formula & case & theory & remark & integrated IR absorption intensity per cell, polarised along the surface normal [km/mol] \\
\hline
OH/H-terminated Si(100)-(2×1) (one of each per dimer, all OH on the same side of the dimer row) & band of the skeletal bend at N bonded to two C and Hf (mixed with the skeletal bend at Hf bonded to three N and O; 2 modes per cell) at the reacting site after the step O-H* + Hf(NEtMe)4 → O-Hf(NEtMe)3* + HNEtMe, computational cell 1.2 nm² in area & r2SCAN+rVV10 & not checked against measurements; this method's intensities are noisy on Si and Ge, and weak ones by twofold or more; the product may have lower forms & 14 \\
trimethylsilylated amorphous SiO$_2$ (2.1 OSiMe3 nm⁻², 2.1 OH nm⁻²) & band of the antisymmetric Si-O stretch of O bonded to two Si (the 3rd highest in wavenumber of 3 such; one mode per cell), computational cell 1.5 nm² in area & r2SCAN+rVV10 & not checked against measurements; one small patch, and a learned potential made the glass & 43 \\